First-principles data

| Compound | Functional | Density of states within about 0.2 eV of the Fermi level [states/eV per atom] |
|---|---|---|
| FeB-type thorium monosilicide | WC | 0.711 |